Crystal & Space group & Method & E_coh [eV atom⁻¹] & measured \\
\hline
Ti & P63/mmc & RPBE & 4.81 & Ti (α (hcp), P63/mmc): cohesive energy 4.85 eV per atom \\
Mo & Im3̄m & RPBE & 5.65 & cohesive energy 6.82 eV per atom (bcc) \\
W & Im3̄m & RPBE & 7.66 & cohesive energy 8.9 eV per atom (0 K) \\
Os & P6₃/mmc & RPBE & 7.59 & cohesive energy 788.3 kJ/mol (enthalpy of atomisation) \\
Nb & Im3̄m & r²SCAN+rVV10 & 6.76 & cohesive energy 7.57 eV per atom (tabulated as surface binding energy, taken equal to cohesive energy) \\
V & Im3̄m & DFT (PBEsol) & 5.97 & cohesive energy 514.2 kJ/mol \\
Ta & Im3̄m & r²SCAN+rVV10 & 8.31 & cohesive energy 186.8 kcal/mol (298 K) \\
Ni & Fm-3m & DFT (PBEsol) & 5.46 & cohesive energy 429.7 kJ/mol, or 4.454 eV per atom \\